DFT results

ωB97M-V//ωB97X-D3(BJ) predicts that the gas-phase ligand exchange HfCl4 + SiH2I2 → HfCl3I + SiH2ClI (remark: not checked against measurements) has an activation enthalpy at 298 K (from separated reactants, singlet path) of 79.7 kJ/mol.
HSE06 ΔSCF on r²SCAN+rVV10 geometries predicts that an N atom (bonded to 2 C and Si; accepting an H bond from O) of intact adsorbed SiMe2(NMe2)2 on amorphous Al2O3 with 7.2 OH per nm² (coverage 0.90 per nm²) (remark: not checked against measurements; one small patch, and a learned potential made the glass; the surface is metastable, as it has a lower form) has a core-level N 1s binding-energy shift (relative to N bonded to 2 C and Si in gaseous SiMe2(NMe2)2) of 0.98 eV.
r²SCAN+rVV10//rev-vdW-DF2 predicts that the reaction Ir(EtCp)* + O* → Ir(cyclo[C(CHCH3)CHCHCHCH])* + OH* on Ir(211) (remark: the same calculation in rev-vdW-DF2 missed its lab check) has an activation barrier from the separately adsorbed reactants of 1.32 eV.
r²SCAN+rVV10 gives a 6-atom Ni cluster on bare MgO(100) (lowest form found, unreacted with the surface) (remark: this method missed its lab check) a binding energy per atom against isolated adatoms (positive if bound) of 1.52 eV, an energy to detach one atom as an isolated adatom of 1.96 eV, an energy per atom relative to the bulk metal of 1.79 eV, a binding energy per atom against free atoms (positive if bound) of 3.06 eV, an energy to split into adsorbed clusters of 4 and 2 atoms of 2.60 eV and an energy to split into adsorbed clusters of 3 and 3 atoms of 2.82 eV.
HSE06-D3(BJ)//r²SCAN+rVV10 gives the etch step (*Ge)2(*SiF)GeF + HF(g) → (*Ge)(*SiF)GeF2 + *GeH (HF breaking the Ge-Ge back bond) on Si0.5Ge0.5(100)-(2×1), with one F on each dimer atom (1.22 nm² cell) (remark: r2SCAN+rVV10 missed its lab check on barriers; one random arrangement of the alloy) an activation barrier (from the adsorbed state) of 1.84 eV, a transition-state energy (relative to the separated reactants) of 1.38 eV and a reverse barrier of 1.08 eV.
r²SCAN (VASP) gives Ta solute atom at an Al lattice site, coherent TB on (111), in cubic Al in Fm-3m a Bader charge of Ta (on the site nearest the fault plane) of -0.9 e, a shortest Ta-Al distance (on the site nearest the fault plane) of 2.812 Å, a displacement of Ta off its site (on the site nearest the fault plane) of 0.00 Å, a Bader charge of Ta (far from the fault) of -0.9 e, a shortest Ta-Al distance (far from the fault) of 2.808 Å and a displacement of Ta off its site (far from the fault) of 0.00 Å.
r²SCAN+rVV10 predicts that SiMe3Cl adsorbed on α-cristobalite SiO2(101) with 2.4 OSiMe3 and 2.4 OH per nm² (not dissociated, surface concentration 0.61E14 cm-2) (remark: not checked against measurements; one of several forms of this termination) has an adsorption energy (negative if bound) of -0.40 eV.
r2SCAN meta-GGA gives an O atom (of a hydroxyl; neighbours Zn at 2.00 Å (which has 3 O), Zn at 2.03 Å (4 O), Zn at 2.08 Å (5 O); H at 1.008 Å; 1.01 Å from the defect) at interstitial H (charge -1; as a hydroxyl; nearest metals Zn at 2.3 Å, Zn at 2.3 Å, Zn at 2.6 Å, Zn at 2.7 Å and Zn at 2.9 Å) in amorphous In-Zn-O with In:Zn = 1:5 (remark: not checked against measurements; a learned potential made the glass; it may ionize in a larger cell; metals trap two of the electrons, and in HSE06 such forms are almost never as stable as charge +1; without the cell's charged background, about 0.2 eV higher per unit of positive charge; with the core hole its sign may differ) an initial-state O 1s binding-energy shift (relative to its element's mean in the defect-free film) of 0.14 eV and an initial-state O 1s binding-energy shift (relative to the same atom without the defect) of 0.12 eV.
HSE06 on r²SCAN geometries predicts that a Ga atom (bonded to 5 O; to 6 O without the defect; 2.49 Å from the defect) at an O vacancy holding one H (charge +1; as H on metal; the missing O was bonded to 1 In, 2 Ga and 1 Zn; nearest metals Ga at 1.9 Å, Zn at 2.1 Å, In at 2.3 Å, Ga at 2.5 Å and Ga at 2.9 Å) in a-InGaZnO4 (remark: such values missed their lab check; a learned potential made the glass) has a quadrupole coupling C_Q of ⁷¹Ga of 19.4 MHz.
r²SCAN + defect scattering theory gives Cl substituting for Al in an off-center position in trigonal Al3Cu2 in P-3m1 (Al (1a) site) (remark: not checked against measurements) a residual resistivity in the dilute limit (averaged over directions) of 32.4 μΩ cm per at.%, a residual resistivity in the dilute limit (along a) of 30.2 μΩ cm per at.% and a residual resistivity in the dilute limit (along c) of 36.9 μΩ cm per at.%.
B2GP-PLYP-D3(BJ)//ωB97X-D3(BJ) predicts that gaseous La(OH) (name: hydroxolanthanum) (remark: not checked against measurements) has an adiabatic ionization energy of 5.44 eV.
scalar-relativistic r²SCAN predicts that an isolated C⁰–Ge⁰ atom pair (energetically most favorable electronic state identified) has a highest occupied orbital energy (0.125 Å apart) of -2.85 eV, a highest occupied orbital energy (0.15 Å apart) of -3.67 eV, a highest occupied orbital energy (0.2 Å apart) of -3.97 eV, a highest occupied orbital energy (0.25 Å apart) of -3.78 eV, a highest occupied orbital energy (0.3 Å apart) of -3.63 eV and a highest occupied orbital energy (0.35 Å apart) of -3.92 eV.